compound, space group, case, method, surface energy [J m-2]
SbTi3, "Cmme, no. 67", (010) facet, r2SCAN, 1.47